Formula, Symmetry, Functional, Result
Cs2BaTa2O7, I4/mmm, r2SCAN+rVV10, ρ 7.49 g/cm3; cohesive energy E_c 6.39 eV/atom
half-Heusler MnAuSn, -, r2SCAN, ρ 9.64 g/cm3; formation energy ΔE_cp relative to the most competing phases -28 meV per atom; cohesive energy E_c 3.56 eV/atom; electronic DOS g(E_F) 0.28 per eV per atom